First-principles data

With BEEF-vdW, we obtain for Ti5Zr (10-10) (space group P-62m, #189) (17.7 Å thick film) an electron work function of 3.4 eV.